PBEsol+SOC gives Cl5Cs2Ni (I4mm, #107) a calculated band gap of 0.55 eV.

HSE gives the (11-20) surface of B4P3As (P3m1) (4.8 Å film) a calculated band gap of 0.89 eV.

HSE predicts that the (10-10) surface of La3Pd6Zn2Al (P-3m1) (9.8 Å film) has a calculated band gap of 0.00 eV.

LDA predicts that a (110) film of Rb2TeO2F4 (about 10 Å thick ({10-10} on the underlying hexagonal axes), with Tl for the outermost Rb) has a calculated band gap of 2.94 eV.

v2-sregTM gives RuTa (Cmmm, #65) a calculated band gap of 0.00 eV.

HSE predicts that AuCu2In4 (C2/m, #12) has a calculated band gap of 0.00 eV.

TPSSh predicts that ordered InTe0.5S2.5 (P1, #1) has a calculated band gap of 2.56 eV.

PBEsol+DMFT gives a (11-20) slab of AuCoIn2Sb2 (R-3m, #166) (d_slab = 4.4 Å) a calculated band gap of 0.00 eV.

AM05 gives MoTaW2 (Fm-3m, #225) a calculated band gap of 0.00 eV.

HSE gives the (100) surface of BaAu2GaAl (P4/nmm) (9.2 Å film) a calculated band gap of 0.00 eV.

vdW-DF3-opt2 predicts that a free-standing 2D crystal of ordered WS1.5Se0.5 (Pc, #7) (number of layers: 2) has a calculated band gap of 1.33 eV.

HSE predicts that a (110) film of Sn (about 8 Å thick) has a calculated band gap of 0.00 eV.

HSEsol gives a slab model of the (111) surface of SrTl3 (t ≈ 8 Å, outermost Sr atoms replaced with La) a calculated band gap of 0.00 eV.

rev-vdW-DF2 gives a sheet of Sn2PtS6 (C2/m) (1 layer) a calculated band gap of 1.42 eV.

HSE predicts that CCoEr (P42/mmc, #131) has a calculated band gap of 0.00 eV.

HSE gives a (11-20) slab of Fe5Si (P-3m1, #164) (d_slab = 5.9 Å) a calculated band gap of 0.00 eV.

HSE12 gives a (110) slab of ORuZr3 (Cmcm, #63) (d_slab = 12.6 Å) a calculated band gap of 0.00 eV.

optB88-vdW gives a (0001) slab of Co2Sn3 (P63/mmc, #194) (d_slab = 12.6 Å) a calculated band gap of 0.00 eV.

r2SCAN+rVV10 gives Hf6Zn7 (R-3m, #166) a calculated band gap of 0.00 eV.

HSE gives ZrTi3O8 (Pm) a calculated band gap of 4.21 eV.

vdW-DF3-opt2 gives the (110) surface of ZrW4Mo5 (P4/mmm) (4.5 Å film) a calculated band gap of 0.00 eV.

HSE predicts that a (100) slab of In3TiZr4 (I4/mmm, #139) (d_slab = 8.7 Å) has a calculated band gap of 0.00 eV.

HSE gives the (010) surface of TaNb2Mo3 (Cmmm) (4.6 Å film) a calculated band gap of 0.00 eV.

HSE12 gives a (100) slab of HgLi2Se4Si (I-42m, #121) (d_slab = 11.4 Å) a calculated band gap of 2.42 eV.